Computed values

When a surface Al atom (bonded to 5 O, and to O of the adsorbate; 1.8 Å below the adsorbate-free surface's top heavy atom) beside intact adsorbed Hf(OMe)4 on Al$_{2}$O$_{3}$ (amorphous, 7.2 surface OH per nm²) (coverage = 0.90/nm2) is calculated with HSE06 ΔSCF on r2SCAN+rVV10 geometries (remark: its lab check passed, but had no case like this; one small patch, and a learned potential made the glass; the surface is metastable, as it has a lower form; partly dissociated, with a bond stretched by over 18%; its calibration, in a metal, may not carry over; a bond of the surface opens), the Al 2p3/2 XPS binding energy referred to the vacuum level of the surface before adsorption and calibrated to a single measured peak is 79.72 eV.